First-principles data

3R-stacked bilayer MoSe2 (AbA BcB), strain: +4% biaxial, stacking order: bottom → top, anions: uppercase; rev-vdW-DF2 with spin-orbit coupling (remark: not checked against measurements); valence band splitting at the K point (top two bands): 75 meV; V_top − V_bottom (mean electrostatic potential at each layer's atoms): -66.5 mV
a parallel bilayer of WSe2 in AbA BcB stacking, at -2% biaxial strain, sites lettered from the bottom, anions in capitals; HSE06 on r2SCAN+rVV10 geometries (remark: not checked against measurements); valence band splitting at the K point (top two bands): 44 meV; V_top − V_bottom (mean electrostatic potential at each layer's atoms): -36.4 mV
3R-stacked bilayer WS2 (AbA BcB), compressed along the stacking direction at 2 GPa, stacking written bottom first, anions in caps; HSE06 on r2SCAN+rVV10 geometries (remark: not checked against measurements); valence band splitting at the K point (top two bands): 86 meV; V_top − V_bottom (mean electrostatic potential at each layer's atoms): -74.6 mV
van der Waals bilayer of MoSSe in AbA BcB registry with the S sides of its two S-Mo-Se layers facing each other, registry given bottom first, anions in caps; HSE06 on r2SCAN+rVV10 geometries (remark: not checked against measurements); valence band splitting at the K point (top two bands): 63 meV; V_top − V_bottom (mean electrostatic potential at each layer's atoms): -59.8 mV
parallel-stacked bilayer H-MoTe2 (AbA BcB), compressed along the stacking direction at 1 GPa, stacking written bottom first, anions in caps; rev-vdW-DF2 with spin-orbit coupling (remark: not checked against measurements); valence band splitting at the K point (top two bands): 90 meV; V_top − V_bottom (mean electrostatic potential at each layer's atoms): -69.0 mV
a parallel bilayer of MoS2 in AbA BcB stacking, under a vertical pressure of 4 GPa, sites lettered from the bottom, anions in capitals; HSE06 on r2SCAN+rVV10 geometries (remark: not checked against measurements); valence band splitting at the K point (top two bands): 112 meV; V_top − V_bottom (mean electrostatic potential at each layer's atoms): -97.3 mV